Relaxed structures from a DFT study of interstitial O near the interface of amorphous ZrO2 on amorphous Al2O3

They can include metastable forms and reference structures, such as a clean host or a free molecule. Learned potentials proposed many of the starting structures, and made any amorphous part.

A periodic cell (Al52O159Zr40, charge +1, net moment 1 μB), relaxed in r2SCAN:
251
Lattice="11 0 0 0 11 0 0 0 23.5601" pbc="T T T"
O 0.689 4.501 0.135
Al 3.273 7.129 0.096
Zr 0.012 6.552 0.17
Zr 4.606 2.223 0.407
Zr 1.1 9.457 0.367
O 9.588 3.092 0.52
O 7.04 7.227 0.537
O 2.303 0.136 0.578
O 3.721 5.399 0.554
Zr 8.117 1.769 0.821
O 10.063 8.277 1.038
Zr 8.004 8.903 1.059
Zr 4.463 9.967 1.068
O 1.642 7.554 1.295
O 4.359 7.764 1.433
O 8.593 10.912 1.416
O 7.439 4.96 1.582
O 0.829 1.922 1.658
O 6.295 9.809 1.78
Zr 5.362 5.769 1.852
O 4.33 1.033 1.984
O 4.998 3.63 1.985
Zr 0 3.785 2.14
O 10.203 5.848 2.109
O 0.723 9.83 2.374
O 6.963 1.575 2.587
Zr 2.067 0.576 2.758
O 3.312 9.836 2.765
O 1.638 4.313 3.011
Zr 10.632 8.08 3.032
O 8.485 8.921 3.112
Zr 2.978 7.893 3.287
Zr 8.312 5.332 3.371
O 3.945 6.111 3.359
O 6.646 6.676 3.367
Zr 7.439 10.754 3.479
Zr 5.191 2.324 3.551
O 9.513 3.593 3.572
O 1.227 7.103 3.908
O 3.296 1.562 4.103
O 9.103 0.743 4.178
O 6.968 3.893 4.183
O 9.39 6.959 4.379
O 6.019 9.523 4.446
O 0.987 0.732 4.475
Zr 2.701 4.912 4.557
O 4.432 3.838 4.664
Zr 7.45 7.917 4.859
Zr 8.379 2.498 5.007
O 10.876 8.973 4.959
O 6.517 1.403 5.137
O 3.422 8.254 5.287
Zr 10.415 10.836 5.509
O 1.799 3.348 5.602
O 8.427 9.711 5.605
O 7.529 5.961 5.679
Zr 5.869 4.688 5.921
Zr 2.367 1.388 5.971
Zr 10.902 7.129 6.011
O 1.583 5.869 6.05
Zr 4.798 9.444 6.143
O 4.187 0.404 6.254
O 10.059 1.993 6.285
O 10.154 5.161 6.25
O 4.175 5.828 6.318
O 7.683 3.449 6.692
O 6.516 8.294 6.661
O 1.339 10.844 6.78
Zr 0.688 4.095 7.123
O 4.857 3.236 7.151
Zr 5.793 1.414 7.383
Zr 2.943 6.924 7.429
O 1.11 8.078 7.388
Zr 8.477 5.259 7.529
O 7.822 0.804 7.648
O 9.368 7.328 7.628
Zr 7.834 9.688 7.559
O 9.948 10.442 7.559
O 1.529 2.327 7.903
O 6.41 5.312 7.928
O 5.843 10.355 7.902
O 3.751 8.744 7.978
Zr 9.585 1.617 8.262
O 9.978 3.756 8.418
O 1.48 5.52 8.415
Zr 0.757 9.842 8.421
O 3.944 0.977 8.843
Zr 5.085 4.232 8.966
O 6.157 2.407 9.165
O 3.992 6.14 9.271
O 0.017 0.723 9.532
O 8.424 9.299 9.49
Zr 4.332 10.047 9.531
O 8.566 5.613 9.565
Zr 2.257 1.771 9.749
O 3.212 3.643 9.687
Zr 9.472 7.459 9.894
O 2.188 10.383 9.85
O 0.144 8.645 10.027
O 8.954 2.179 10.142
O 5.794 8.482 10.159
Zr 2.054 5.313 10.285
O 0.801 3.724 10.602
Zr 9.582 4.084 10.613
O 5.867 10.973 10.634
O 2.283 7.255 10.793
O 5.707 4.052 10.962
Zr 4.497 7.246 11.048
Zr 5.668 1.91 11.085
O 10.617 6.06 11.081
Zr 7.31 9.641 11.183
O 3.744 1.649 11.436
O 3.725 9.144 11.444
Zr 10.204 0.918 11.484
O 8.482 7.872 11.603
Zr 1.593 9.058 11.561
O 1.323 1.496 11.744
O 8.223 0.37 11.941
O 3.578 5.253 11.925
O 8.25 4.462 12.161
O 6.196 6.561 12.176
O 10.219 2.811 12.3
Al 6.53 4.83 12.252
O 10.956 10.163 12.286
Al 0.928 3.258 12.356
O 3.551 6.309 12.838
Al 10.7 6.315 12.844
Al 2.761 1.282 12.902
O 6.472 2.141 12.942
Al 7.543 7.369 13.108
O 6.961 9.121 13.147
O 0.788 4.913 13.194
O 0.906 7.61 13.156
O 2.118 10.519 13.406
Al 8.107 1.355 13.528
O 2.223 2.939 13.567
O 9.064 6.322 13.691
O 4.246 0.689 13.828
O 9.825 0.785 13.851
O 6.576 4.641 14.03
Al 2.295 6.924 14.009
Al 8.38 4.569 14.142
Al 0.318 10.708 14.071
Al 5.634 1.552 14.411
O 3.383 8.271 14.365
O 8.622 2.841 14.474
Al 3.564 10.097 14.477
O 7.026 0.468 14.716
Al 6.862 9.69 14.83
Al 1.542 4.124 14.852
O 4.421 5.881 14.947
O 6.753 7.374 14.902
O 0.85 1.228 15.096
Al 10.217 2.154 15.09
Al 4.88 7.62 15.237
Al 5.492 4.578 15.399
O 1.898 5.877 15.357
O 5.179 9.522 15.421
O 10.822 9.665 15.411
O 10.824 3.879 15.453
O 5.254 2.799 15.621
O 8.229 9.189 15.834
O 8.387 5.219 15.968
O 3.085 10.874 15.991
Al 8.189 7.315 16.083
O 2.375 3.237 16.203
Al 2.166 1.383 16.251
O 9.97 7.083 16.374
O 9.631 1.243 16.502
Al 10.218 5.196 16.615
Al 9.312 10.439 16.553
Al 0.033 8.468 16.702
O 4.332 7.362 16.9
O 5.86 4.873 17.137
Al 2.202 6.245 17.098
Al 4.326 10.342 17.23
Al 5.506 2.407 17.405
O 1.605 7.928 17.368
O 5.307 0.735 17.568
O 7.245 2.851 17.59
Al 7.655 4.667 17.551
O 0.661 5.505 17.593
O 7.362 7.138 17.681
Al 8.523 1.67 17.773
O 10.325 9.698 17.828
O 8.02 10.991 17.819
O 2.448 1.562 17.961
Al 2.503 3.396 18.009
Al 5.64 7.621 18.042
O 9.524 4.355 18.095
O 3.167 5.191 18.144
O 5.526 9.343 18.187
O 2.949 10.082 18.407
O 4.371 3.166 18.624
Al 4.886 4.979 18.69
Al 2.116 8.669 18.903
Al 6.864 10.254 18.887
O 1.113 3.55 19.159
Al 0.097 5.06 19.265
O 7.599 5.117 19.297
O 9.137 2.045 19.355
O 5.314 6.588 19.397
Al 10.659 10.373 19.434
Al 2.644 0.51 19.471
Al 8.001 6.945 19.481
O 9.735 6.835 19.664
O 7.621 8.829 19.684
O 0.817 0.629 19.75
Al 8.773 3.818 19.798
O 0.659 8.988 19.856
O 1.107 6.236 20.196
O 3.033 7.911 20.172
O 6.671 0.411 20.288
Al 0.94 2.302 20.399
O 2.696 1.999 20.497
O 5.311 4.43 20.481
Al 3.933 3.205 20.606
Al 10.995 7.553 20.618
O 9.41 10.758 20.584
Al 8.234 1.258 20.729
O 10.207 4.244 20.752
O 3.707 10.627 20.771
Al 2.676 6.305 21.025
O 7.787 3.017 21.058
Al 5.7 6.081 21.207
O 7.26 6.952 21.211
O 2.947 4.522 21.361
Al 7.217 8.696 21.398
Al 3.934 8.87 21.398
Al 5.242 0.268 21.451
O 5.023 2.21 21.612
O 5.631 9.354 21.693
Al 6.341 3.45 21.86
O 4.298 6.947 21.956
O 0.392 2.404 22.103
O 0.047 8.075 22.316
Al 9.495 10.607 22.336
O 8.436 0.995 22.499
Al 10.303 3.849 22.558
O 6.344 5.058 22.619
O 8.362 9.277 22.601
O 1.926 6.351 22.679
O 9.384 5.506 22.944
Al 2.457 4.538 23.128
O 3.085 8.916 23.055
O 0.039 10.954 23.067
O 5.078 0.321 23.231
O 2.721 2.762 23.44
Al 1.233 1.516 23.483
O 6.556 2.678 23.509
Al 7.72 5.707 23.515

A periodic cell (Al52O159Zr40, charge +1, net moment 1 μB), relaxed in r2SCAN:
251
Lattice="11 0 0 0 11 0 0 0 23.5601" pbc="T T T"
O 0.69 4.512 0.137
Al 3.276 7.137 0.075
Zr 0.008 6.56 0.162
Zr 4.6 2.253 0.419
Zr 1.09 9.466 0.378
O 9.59 3.098 0.515
O 3.719 5.407 0.539
O 2.291 0.15 0.577
O 7.064 7.232 0.55
Zr 8.105 1.798 0.825
O 10.074 8.285 1.047
Zr 4.462 9.986 1.044
Zr 8.021 8.906 1.052
O 1.645 7.549 1.28
O 4.36 7.771 1.414
O 8.575 10.937 1.422
O 7.425 4.953 1.6
O 0.829 1.936 1.665
O 6.296 9.81 1.757
Zr 5.338 5.79 1.876
O 4.333 1.064 1.991
O 4.983 3.665 2.002
O 10.2 5.858 2.114
Zr 10.991 3.8 2.153
O 0.746 9.797 2.395
O 6.954 1.612 2.601
O 3.32 9.863 2.72
Zr 2.07 0.591 2.763
O 1.61 4.311 3.063
Zr 10.624 8.04 3.053
O 8.488 8.924 3.114
Zr 2.941 7.915 3.237
Zr 8.279 5.318 3.398
O 3.915 6.134 3.36
O 6.634 6.668 3.393
Zr 7.408 10.765 3.432
Zr 5.169 2.383 3.579
O 9.487 3.575 3.57
O 1.224 7.032 3.919
O 3.268 1.625 4.095
O 9.056 0.694 4.229
O 6.944 3.903 4.228
O 9.38 6.939 4.401
O 0.986 0.714 4.487
O 6.063 9.539 4.46
Zr 2.652 4.982 4.594
O 4.406 3.916 4.692
Zr 7.458 7.922 4.88
Zr 8.359 2.484 5.023
O 10.912 8.945 4.97
O 6.476 1.431 5.153
O 3.404 8.345 5.156
Zr 10.412 10.806 5.535
O 1.817 3.378 5.642
O 7.516 5.956 5.733
O 8.492 9.607 5.68
Zr 2.358 1.385 5.971
Zr 5.818 4.741 5.99
Zr 10.897 7.122 6.05
Zr 4.766 9.402 6.122
O 4.178 0.369 6.167
O 1.586 5.896 6.166
O 10.05 1.96 6.289
O 10.169 5.144 6.278
O 4.161 5.905 6.457
O 7.709 3.424 6.722
O 6.499 8.274 6.668
O 1.325 10.836 6.799
O 4.838 3.227 7.177
Zr 0.711 4.102 7.181
Zr 5.759 1.382 7.329
Zr 8.481 5.223 7.549
O 1.092 8.06 7.458
O 7.792 0.776 7.616
Zr 7.809 9.663 7.585
O 9.94 10.448 7.598
Zr 2.875 6.878 7.678
O 9.39 7.276 7.68
O 1.537 2.311 7.899
O 5.813 10.342 7.874
O 6.418 5.246 8.004
O 3.76 8.72 7.987
Zr 9.541 1.602 8.249
O 9.992 3.721 8.443
Zr 0.753 9.837 8.447
O 1.547 5.406 8.542
O 3.894 0.943 8.677
Zr 5.093 4.147 9.031
O 6.16 2.351 9.175
O 4.096 6 9.435
O 0.006 0.741 9.549
O 8.436 9.247 9.502
Zr 4.322 10.063 9.507
O 8.592 5.562 9.599
Zr 2.273 1.723 9.692
O 3.212 3.578 9.835
O 2.188 10.398 9.838
Zr 9.495 7.41 9.915
O 8.888 2.149 10.139
O 0.082 8.676 10.071
O 5.823 8.458 10.158
O 2.309 7.374 10.284
Zr 2.133 5.3 10.474
O 5.97 10.921 10.501
O 0.799 3.698 10.649
Zr 9.587 4.033 10.62
Zr 5.84 1.816 11.091
O 5.64 3.963 11.075
O 10.682 6.004 11.129
Zr 4.51 7.244 11.058
Zr 7.308 9.557 11.18
O 3.89 1.321 11.252
O 3.703 9.106 11.431
Zr 10.173 0.808 11.459
O 8.485 7.81 11.616
Zr 1.586 8.893 11.555
O 1.396 1.418 11.781
O 8.198 0.348 11.955
O 8.258 4.424 12.173
O 3.276 5.894 12.207
O 6.191 6.522 12.216
O 10.2 2.664 12.287
Al 0.89 3.11 12.324
Al 6.531 4.782 12.303
O 10.978 10.11 12.305
Al 2.928 0.914 12.67
Al 10.82 6.209 12.893
O 6.508 2.121 12.993
O 1.169 7.395 13.018
Al 7.571 7.322 13.127
O 2.588 2.814 13.16
O 6.98 9.084 13.168
O 0.774 4.659 13.286
O 2.171 10.386 13.383
Al 8.132 1.328 13.562
O 9.158 6.269 13.706
O 4.341 0.548 13.751
Al 2.806 6.598 13.808
O 9.816 0.716 13.916
O 3.138 3.718 13.985
Al 0.355 10.695 14.038
O 6.621 4.611 14.08
O 3.618 8.181 14.133
Al 8.411 4.561 14.187
Al 5.645 1.504 14.424
O 8.667 2.828 14.485
Al 3.636 9.978 14.456
O 4.391 5.864 14.71
O 7.047 0.446 14.754
Al 6.876 9.669 14.846
O 0.947 1.347 14.902
O 6.795 7.337 14.919
Al 1.435 4.331 15.02
Al 10.242 2.16 15.087
Al 4.933 7.522 15.217
Al 5.383 4.571 15.323
O 1.935 6.006 15.301
O 10.901 9.706 15.426
O 10.772 3.916 15.539
O 5.204 9.485 15.48
O 5.223 2.757 15.615
O 8.265 9.194 15.831
O 3.107 10.86 15.926
O 8.41 5.253 16.004
Al 8.197 7.338 16.12
Al 2.188 1.374 16.187
O 2.318 3.247 16.162
O 9.973 7.126 16.415
O 9.741 1.262 16.535
Al 9.338 10.461 16.546
Al 10.208 5.266 16.672
Al 0.065 8.493 16.709
O 4.263 7.358 16.872
O 5.83 4.88 17.071
Al 2.319 6.347 17.05
Al 4.339 10.332 17.206
Al 5.53 2.398 17.387
O 1.619 7.975 17.389
O 7.272 2.868 17.544
Al 7.613 4.685 17.524
O 0.738 5.539 17.535
O 5.334 0.721 17.565
O 7.312 7.178 17.679
O 8.033 0.033 17.783
Al 8.568 1.703 17.76
O 10.335 9.719 17.829
O 2.468 1.578 17.894
Al 2.52 3.413 17.987
Al 5.57 7.634 18.025
O 9.581 4.419 18.146
O 3.187 5.18 18.091
O 5.507 9.35 18.209
O 2.947 10.116 18.379
O 4.394 3.163 18.599
Al 4.895 4.976 18.659
Al 2.111 8.714 18.917
Al 6.851 10.305 18.852
O 1.133 3.56 19.129
Al 0.143 5.07 19.223
O 9.136 2.094 19.349
O 7.584 5.143 19.259
Al 2.652 0.541 19.44
O 5.271 6.588 19.373
Al 10.66 10.404 19.433
Al 7.984 7 19.455
O 0.825 0.666 19.711
O 9.713 6.893 19.657
O 7.635 8.898 19.665
Al 8.794 3.877 19.8
O 0.66 9.028 19.876
O 1.111 6.271 20.162
O 3.037 7.946 20.168
O 6.671 0.457 20.268
Al 0.942 2.329 20.389
O 2.705 2.029 20.455
O 5.317 4.443 20.465
Al 3.942 3.228 20.598
Al 10.986 7.575 20.609
O 9.421 10.815 20.584
Al 8.234 1.303 20.724
O 10.245 4.27 20.751
O 3.708 10.659 20.753
Al 2.676 6.331 21.009
O 7.811 3.068 21.067
Al 5.695 6.102 21.188
O 7.23 7.001 21.161
O 2.945 4.542 21.34
Al 5.242 0.304 21.441
Al 7.217 8.742 21.372
Al 3.934 8.904 21.393
O 5.029 2.236 21.605
O 5.63 9.393 21.692
Al 6.346 3.478 21.857
O 4.296 6.967 21.944
O 0.397 2.409 22.095
O 0.039 8.078 22.314
Al 9.482 10.642 22.335
O 8.411 1.02 22.498
Al 10.307 3.859 22.555
O 6.358 5.091 22.599
O 8.363 9.298 22.591
O 1.922 6.361 22.66
O 9.377 5.508 22.948
O 3.08 8.934 23.046
Al 2.453 4.552 23.112
O 0.021 10.965 23.084
O 5.067 0.359 23.224
O 2.718 2.776 23.427
Al 1.227 1.529 23.489
O 6.547 2.716 23.513
Al 7.719 5.698 23.542

A periodic cell (Al52O159Zr40, charge +2), relaxed in r2SCAN:
251
Lattice="11 0 0 0 11 0 0 0 23.5601" pbc="T T T"
O 0.697 4.507 0.138
Al 3.279 7.135 0.078
Zr 0.016 6.553 0.164
Zr 4.602 2.251 0.417
Zr 1.093 9.46 0.374
O 9.596 3.096 0.517
O 3.726 5.405 0.537
O 7.07 7.227 0.546
O 2.296 0.143 0.581
Zr 8.109 1.799 0.824
Zr 4.458 9.985 1.043
O 10.079 8.279 1.051
Zr 8.028 8.898 1.052
O 1.654 7.548 1.274
O 4.362 7.77 1.416
O 8.571 10.936 1.429
O 7.43 4.947 1.598
O 0.833 1.928 1.667
O 6.296 9.804 1.751
Zr 5.341 5.786 1.874
O 4.338 1.065 1.992
O 4.985 3.664 2
O 10.204 5.851 2.117
Zr 10.991 3.791 2.153
O 0.753 9.79 2.397
O 6.962 1.621 2.61
O 3.329 9.863 2.728
Zr 2.064 0.577 2.764
O 1.617 4.303 3.053
Zr 10.631 8.031 3.054
O 8.485 8.923 3.119
Zr 2.949 7.913 3.234
Zr 8.28 5.312 3.393
O 3.922 6.131 3.364
O 6.639 6.664 3.391
Zr 7.399 10.763 3.411
Zr 5.167 2.385 3.578
O 9.483 3.563 3.571
O 1.237 7.023 3.902
O 3.28 1.592 4.112
O 6.938 3.904 4.232
O 9.03 0.674 4.265
O 9.376 6.933 4.402
O 0.974 0.715 4.489
O 6.069 9.551 4.474
Zr 2.638 4.991 4.587
O 4.391 3.91 4.691
Zr 7.451 7.917 4.882
Zr 8.348 2.482 5.029
O 10.923 8.937 4.966
O 6.452 1.442 5.168
O 3.409 8.338 5.166
Zr 10.412 10.791 5.539
O 1.797 3.378 5.627
O 7.496 5.958 5.747
O 8.521 9.552 5.714
Zr 2.343 1.395 5.969
Zr 5.801 4.734 5.986
Zr 10.856 7.118 6.062
Zr 4.766 9.398 6.131
O 4.166 0.379 6.21
O 1.546 5.896 6.156
O 10.053 1.978 6.295
O 10.132 5.139 6.281
O 4.129 5.888 6.458
O 7.673 3.417 6.73
O 6.485 8.275 6.675
O 1.332 10.831 6.803
O 4.82 3.222 7.182
Zr 0.681 4.088 7.16
Zr 5.768 1.39 7.332
O 1.067 8.061 7.458
O 7.798 0.768 7.611
Zr 8.452 5.213 7.559
Zr 7.81 9.651 7.597
O 9.95 10.45 7.605
Zr 2.844 6.877 7.655
O 9.37 7.269 7.699
O 1.539 2.312 7.897
O 5.814 10.345 7.892
O 6.386 5.252 8.012
O 3.749 8.711 7.989
Zr 9.547 1.592 8.249
O 9.97 3.718 8.447
Zr 0.768 9.839 8.446
O 1.536 5.385 8.523
O 3.906 0.941 8.71
Zr 5.058 4.147 9.026
O 6.149 2.364 9.189
O 4.059 6.03 9.444
O 0.03 0.742 9.547
O 8.46 9.266 9.516
Zr 4.328 10.035 9.508
O 8.564 5.558 9.612
Zr 2.246 1.722 9.705
O 3.186 3.588 9.837
Zr 9.477 7.396 9.919
O 2.199 10.389 9.855
O 8.897 2.126 10.139
O 5.863 8.456 10.141
O 0.078 8.673 10.089
O 2.151 7.374 10.22
Zr 2.08 5.296 10.458
O 0.778 3.679 10.635
Zr 9.572 4.02 10.619
O 5.931 10.915 10.565
Zr 5.789 1.83 11.097
O 5.609 3.993 11.076
O 10.675 5.997 11.117
Zr 4.621 7.194 11.055
Zr 7.331 9.584 11.196
O 3.844 1.364 11.267
O 3.701 8.998 11.388
Zr 10.182 0.815 11.459
O 8.485 7.815 11.621
Zr 1.576 8.898 11.579
O 1.363 1.416 11.787
O 8.214 0.343 11.967
O 8.259 4.415 12.181
O 3.237 5.971 12.165
O 6.22 6.506 12.222
O 10.185 2.671 12.287
Al 0.877 3.12 12.327
Al 6.537 4.753 12.316
O 10.979 10.103 12.309
Al 2.9 0.97 12.707
Al 10.807 6.214 12.887
O 6.512 2.136 12.977
O 1.151 7.409 13.024
Al 7.588 7.326 13.141
O 2.53 2.818 13.181
O 6.977 9.082 13.169
O 0.754 4.682 13.26
O 2.178 10.397 13.371
Al 8.144 1.343 13.56
O 4.338 0.567 13.747
O 9.15 6.276 13.703
Al 2.8 6.62 13.813
O 9.83 0.727 13.911
O 3.115 3.804 13.95
Al 0.359 10.699 14.043
O 6.619 4.609 14.09
O 3.611 8.202 14.138
Al 8.412 4.563 14.194
Al 5.648 1.519 14.415
O 8.674 2.833 14.494
Al 3.64 9.995 14.454
O 7.05 0.46 14.741
O 4.394 5.892 14.682
Al 6.884 9.684 14.844
O 0.954 1.334 14.916
O 6.802 7.337 14.92
Al 1.485 4.32 14.979
Al 10.256 2.168 15.092
Al 4.938 7.54 15.212
Al 5.353 4.574 15.306
O 1.938 6.01 15.3
O 10.905 9.706 15.426
O 10.806 3.919 15.526
O 5.213 9.495 15.478
O 5.212 2.762 15.608
O 8.274 9.199 15.823
O 3.112 10.861 15.929
O 8.426 5.248 16.001
Al 8.207 7.344 16.117
Al 2.2 1.379 16.191
O 2.317 3.249 16.18
O 9.983 7.125 16.41
O 9.746 1.263 16.533
Al 9.349 10.462 16.543
Al 10.227 5.263 16.658
Al 0.072 8.494 16.709
O 4.271 7.361 16.868
Al 2.333 6.353 17.043
O 5.822 4.881 17.058
Al 4.354 10.332 17.201
Al 5.528 2.404 17.377
O 1.627 7.977 17.39
O 7.273 2.87 17.534
Al 7.601 4.681 17.498
O 0.744 5.553 17.546
O 5.332 0.729 17.557
O 7.325 7.177 17.676
O 8.035 0.029 17.774
Al 8.564 1.699 17.752
O 10.341 9.718 17.829
O 2.478 1.577 17.899
Al 2.527 3.42 17.992
Al 5.581 7.636 18.019
O 9.598 4.42 18.148
O 3.189 5.187 18.091
O 5.523 9.352 18.206
O 2.963 10.116 18.384
O 4.396 3.168 18.598
Al 4.895 4.98 18.652
Al 2.12 8.712 18.919
Al 6.87 10.297 18.856
O 1.139 3.569 19.132
Al 0.145 5.087 19.237
O 7.612 5.139 19.238
O 9.138 2.089 19.34
Al 2.655 0.544 19.44
O 5.288 6.587 19.367
Al 8.003 7.008 19.448
Al 10.666 10.406 19.433
O 0.83 0.67 19.709
O 9.734 6.878 19.656
O 7.66 8.894 19.665
Al 8.809 3.862 19.796
O 0.669 9.03 19.877
O 1.125 6.276 20.168
O 3.052 7.946 20.164
O 6.681 0.455 20.263
Al 0.94 2.332 20.391
O 2.709 2.036 20.452
O 5.341 4.443 20.454
Al 3.959 3.228 20.59
Al 10.998 7.579 20.615
O 9.429 10.816 20.585
Al 8.242 1.3 20.724
O 10.255 4.263 20.75
O 3.71 10.665 20.752
Al 2.69 6.331 21.01
O 7.822 3.067 21.066
O 7.243 6.995 21.15
Al 5.705 6.101 21.19
O 2.968 4.543 21.337
Al 5.255 0.304 21.437
Al 7.229 8.736 21.371
Al 3.944 8.898 21.395
O 5.04 2.234 21.597
O 5.64 9.393 21.672
Al 6.357 3.474 21.857
O 4.307 6.968 21.943
O 0.4 2.405 22.097
O 0.049 8.079 22.319
Al 9.487 10.642 22.337
O 8.412 1.018 22.5
Al 10.313 3.856 22.557
O 6.366 5.089 22.596
O 8.37 9.295 22.593
O 1.93 6.356 22.658
O 9.384 5.505 22.947
O 3.088 8.932 23.043
Al 2.461 4.549 23.11
O 0.025 10.964 23.088
O 5.065 0.354 23.218
O 2.722 2.771 23.422
Al 1.231 1.524 23.491
O 6.549 2.712 23.513
Al 7.727 5.693 23.542
